DFT results

amorphous Si–Al–O–N (29.1 at.% Si, 7.7 at.% Al, 49.9 at.% O and 13.3 at.% N) / r2SCAN+rVV10 (remark: a learned potential made the glass; this method failed its lab check; its conductivities tend to be low) / κAF(300 K): 1.06 W m⁻¹ K⁻¹ / thermal diffusivity α at room temperature: 0.541 mm²/s
amorphous La–Al–Zr–O (29.2 at.% La, 7.9 at.% Al, 2.4 at.% Zr and 60.5 at.% O) / r2SCAN+rVV10 (remark: a learned potential made the glass; this method failed its lab check; its conductivities tend to be low) / κAF(300 K): 0.742 W m⁻¹ K⁻¹ / thermal diffusivity α at room temperature: 0.344 mm²/s
amorphous B63H30N7 at 1.746 g/cm³ / r2SCAN+rVV10 (remark: a learned potential made the glass; this method failed its lab check; its conductivities tend to be low) / κAF(300 K): 0.751 W m⁻¹ K⁻¹ / thermal diffusivity α at room temperature: 0.351 mm²/s
amorphous Si–Sr–Ca–O (23.1 at.% Si, 9.2 at.% Sr, 6.2 at.% Ca and 61.5 at.% O) / r2SCAN+rVV10 (remark: a learned potential made the glass; this method failed its lab check; its conductivities tend to be low) / κAF(300 K): 0.692 W m⁻¹ K⁻¹ / thermal diffusivity α at room temperature: 0.358 mm²/s
amorphous In–Hf–Ga–Zn–O (14.6 at.% In, 9.9 at.% Hf, 7.9 at.% Ga, 7.1 at.% Zn and 60.6 at.% O) / r2SCAN+rVV10 (remark: a learned potential made the glass; this method failed its lab check; its conductivities tend to be low) / κAF(300 K): 0.776 W m⁻¹ K⁻¹ / thermal diffusivity α at room temperature: 0.306 mm²/s
amorphous Si89Al11 oxynitride with 56% N / r2SCAN+rVV10 (remark: a learned potential made the glass; this method failed its lab check; its conductivities tend to be low) / κAF(300 K): 1.23 W m⁻¹ K⁻¹ / thermal diffusivity α at room temperature: 0.608 mm²/s
amorphous SiNOH (atomic ratio Si:N:O:H = 64:21:7:8, ρ = 2.140 g/cm³) / r2SCAN+rVV10 (remark: a learned potential made the glass; this method failed its lab check; its conductivities tend to be low) / κAF(300 K): 0.643 W m⁻¹ K⁻¹ / thermal diffusivity α at room temperature: 0.397 mm²/s
amorphous AgSbTeSe (atomic ratio Ag:Sb:Te:Se = 5:25:20:50) / r2SCAN+rVV10 (remark: a learned potential made the glass; this method failed its lab check; its conductivities tend to be low) / κAF(300 K): 0.163 W m⁻¹ K⁻¹ / thermal diffusivity α at room temperature: 0.124 mm²/s
amorphous Bi49Ti31Nb20 oxide / r2SCAN+rVV10 (remark: a learned potential made the glass; this method failed its lab check; its conductivities tend to be low) / κAF(300 K): 0.675 W m⁻¹ K⁻¹ / thermal diffusivity α at room temperature: 0.300 mm²/s
amorphous Nb–Ga–O (18 at.% Nb, 14.8 at.% Ga and 67.2 at.% O) / r2SCAN+rVV10 (remark: a learned potential made the glass; this method failed its lab check; its conductivities tend to be low) / κAF(300 K): 0.687 W m⁻¹ K⁻¹ / thermal diffusivity α at room temperature: 0.329 mm²/s
amorphous C78H22 at 2.063 g/cm³ / r2SCAN+rVV10 (remark: a learned potential made the glass; this method failed its lab check; its conductivities tend to be low) / κAF(300 K): 1.38 W m⁻¹ K⁻¹ / thermal diffusivity α at room temperature: 0.790 mm²/s
amorphous Si–Al–Zr–O–N (26.8 at.% Si, 6.1 at.% Al, 5.4 at.% Zr, 38.3 at.% O and 23.5 at.% N) / r2SCAN+rVV10 (remark: a learned potential made the glass; this method failed its lab check; its conductivities tend to be low) / κAF(300 K): 0.971 W m⁻¹ K⁻¹ / thermal diffusivity α at room temperature: 0.475 mm²/s
amorphous Sc–Hf–Zr–O–N (13.6 at.% Sc, 12.9 at.% Hf, 10.3 at.% Zr, 55.6 at.% O and 7.6 at.% N) / r2SCAN+rVV10 (remark: a learned potential made the glass; this method failed its lab check; its conductivities tend to be low) / κAF(300 K): 0.940 W m⁻¹ K⁻¹ / thermal diffusivity α at room temperature: 0.370 mm²/s
amorphous Sn–Ga–Mg–O (25.4 at.% Sn, 5.7 at.% Ga, 4.7 at.% Mg and 64.2 at.% O) / r2SCAN+rVV10 (remark: a learned potential made the glass; this method failed its lab check; its conductivities tend to be low) / κAF(300 K): 0.838 W m⁻¹ K⁻¹ / thermal diffusivity α at room temperature: 0.336 mm²/s
amorphous Hf–Zr–Al–Ta–O (14.9 at.% Hf, 10.8 at.% Zr, 5.4 at.% Al, 2.7 at.% Ta and 66.2 at.% O) / r2SCAN+rVV10 (remark: a learned potential made the glass; this method failed its lab check; its conductivities tend to be low) / κAF(300 K): 0.875 W m⁻¹ K⁻¹ / thermal diffusivity α at room temperature: 0.348 mm²/s
amorphous Si₃₂.₂Ba₁.₇O₆₆.₁ / r2SCAN+rVV10 (remark: a learned potential made the glass; this method failed its lab check; its conductivities tend to be low) / κAF(300 K): 0.912 W m⁻¹ K⁻¹ / thermal diffusivity α at room temperature: 0.540 mm²/s